Calculated properties

HSE06 predicts that NaSrRu2O6 [Pmc21] (remark: doubtful) has a spin polarization near E_F of -99.99 %.

GGA-PBEsol predicts that a (11-20) slab of rhombohedral Al2Co3Ti2 [#160] (5.5 Å thick layer) has a spin polarization near E_F of -9.22 % and a maximum site-projected spin moment of 1.025 μB.

LDA predicts that a (1 0 0) slab of tetragonal FeO6Sb2 [#136] (9.4 Å thick layer) (remark: doubtful) has a spin polarization near E_F of -67.02 %.

r²SCAN predicts that P substituting for N (P(N)) (site 1 of 5) in trigonal CCr3N5Ti3 [#156] (on 1 of 20 sublattice sites) (remark: not the ground state; doubtful: two programs disagree under PBEsol) has a spin polarization near E_F of 32.91 % and a total spin magnetic moment of the cell of 32.7 μB.

r²SCAN gives Ni substituting for Fe in FeSi [Pm-3m] (1 in 16) a spin polarization near E_F of 20.65 %, a total spin magnetic moment of the cell of 2.13 μB and a maximum site-projected spin moment of 0.493 μB.

optB86b-vdW predicts that vanadium substituting for Ta (site 2 of 2) in 4H(b)-Se2Ta (V doping level: 25%) (remark: doubtful) has a spin polarization near E_F of -9.80 % and a total spin magnetic moment of the cell of 0.737 μB.

HSE06 predicts that Ru substituting for Nb (Ru(Nb)) in cubic Co2Nb [#227] (on 1 of 8 sublattice sites) has a spin polarization near E_F of 5.43 % and a maximum site-projected spin moment of 2.203 μB.

HISS gives trigonal Au11Co6CuIn12 [#157] (remark: doubtful: the run may have ended in a false, metastable or unconverged electronic or spin state) a spin polarization near E_F of -11.28 %.

HSE06 gives a (1 1 0) slab of tetragonal Ag3CoZn4 [#123] (8.0 Å thick layer) (remark: doubtful) a spin polarization near E_F of -3.27 %.

r²SCAN gives a (1 1 0) slab of tetragonal MnNb4Ta3 [#123] (6.8 Å thick layer) a spin polarization near E_F of -8.92 % and a maximum site-projected spin moment of 3.617 μB.

GGA-PBEsol gives the (110) surface of MnPd3Ga2 [P4/mmm] (6.6 Å film) a spin polarization near E_F of -22.49 % and a maximum site-projected spin moment of 4.121 μB.

GGA-PBEsol predicts that orthorhombic B4MoU [#65] (remark: doubtful) has a spin polarization near E_F of 6.66 % and a maximum site-projected spin moment of 0.268 μB.

r²SCAN+rVV10 predicts that Pt substituting for Fe (Pt(Fe)) (next to 4 Fe and 4 Ga) in D03 Fe3Ga (on 1 of 24 sublattice sites) has a spin polarization near E_F of -50.21 %, a total spin magnetic moment of the cell of 58.37 μB and a maximum site-projected spin moment of 2.788 μB.

GGA-PBEsol gives a (1 1 0) slab of tetragonal Fe5Ni2PdPt2 [#123] (5.6 Å thick layer) (remark: doubtful) a spin polarization near E_F of -59.66 %.

GGA-PBEsol gives Co substituting for Cu (Co(Cu)) (site 1 of 2) in tetragonal Cu2NiPt [#119] (Co doping level: 25%) a spin polarization near E_F of -40.51 %, a total spin magnetic moment of the cell of 3.023 μB and a maximum site-projected spin moment of 1.737 μB.

r²SCAN predicts that a (0 0 1) slab of tetragonal CuNi2 [#141] (15.7 Å thick layer) (remark: doubtful) has a spin polarization near E_F of -63.03 %.

HSE06 gives a (10-10) slab of trigonal Mg2MnPd3 [#164] (11.4 Å thick layer) (remark: not the ground state; doubtful) a spin polarization near E_F of 6.08 %.

GGA-PBEsol gives monoclinic ordered Hf0.5Ti0.5NbO4 [#5] (remark: doubtful) a spin polarization near E_F of 41.74 %.

rMS-RPBEl gives Mn substituting for Al (Mn(Al)) in NiAs-type AlAs (on 1 of 18 sublattice sites) a spin polarization near E_F of 18.73 %, a total spin magnetic moment of the cell of 3.498 μB and a maximum site-projected spin moment of 3.718 μB.

GGA-PBEsol predicts that a neutral Zr-on-Fe antisite in Zr2FeAl3 [R-3m] (24-atom cell) (remark: doubtful) has a spin polarization near E_F of -5.43 % and a total spin magnetic moment of the cell of 4.366 μB.

HSE06 gives a (0 1 0) slab of orthorhombic CrN3Zr2 [#71] (9.0 Å thick layer) (remark: doubtful) a spin polarization near E_F of -9.75 %.

vdW-DF-C09 gives a neutral Ba vacancy (site 2 of 3) in Ba3Mn2CoO9 [R3m] (30-atom cell) (remark: doubtful: the smearing may have much effect on the result) a spin polarization near E_F of -26.52 % and a total spin magnetic moment of the cell of 3.005 μB.

r²SCAN gives Y5MoWS12 [C2] a spin polarization near E_F of 64.22 % and a maximum site-projected spin moment of 0.791 μB.

r²SCAN predicts that orthorhombic FeNi5PdPt [#38] (remark: doubtful: the average over energy may be far from the value at the Fermi level itself, and can even change the other way) has a spin polarization near E_F of -67.91 %.

HSE06 gives Ni substituting for Pt (Ni(Pt)) in cubic O6PtRa2Sc [#225] (on 1 of 4 sublattice sites) a spin polarization near E_F of -86.07 %, a total spin magnetic moment of the cell of 4 μB and a maximum site-projected spin moment of 0.446 μB.

r²SCAN predicts that a (1 1 0) slab of tetragonal Al5MnPd4 [#123] (8.5 Å thick layer) (remark: doubtful) has a spin polarization near E_F of -9.74 %.

GGA-PBEsol predicts that a (10-11) slab of trigonal Al2PrSi2 [#164] (6.4 Å thick layer) has a spin polarization near E_F of 79.55 % and a maximum site-projected spin moment of 2.126 μB.

HSE06 predicts that tetragonal Au9Mg2Mn [#123] has a spin polarization near E_F of -7.94 % and a maximum site-projected spin moment of 4.624 μB.

r²SCAN predicts that V substituting for Ta (site 3 of 3) in Ta3WO6 [R3] (1 in 12) has a spin polarization near E_F of 3.74 %.

GGA-PBEsol predicts that tetragonal CeKSe4 [#125] has a spin polarization near E_F of 62.77 % and a maximum site-projected spin moment of 0.733 μB.

GGA-PBEsol gives tetragonal FeMnNi4Pd2 [#123] (+0.5% biaxial strain in the (001) plane) (remark: doubtful: the average over energy may be far from the value at the Fermi level itself, and can even change the other way) a spin polarization near E_F of -27.49 %.

GGA-PBEsol predicts that tetragonal CeGe2Rh2 [#139] (remark: doubtful) has a spin polarization near E_F of 46.95 % and a maximum site-projected spin moment of 0.539 μB. Experimentally, it has an ordered moment of 2.15 μB (for Ce).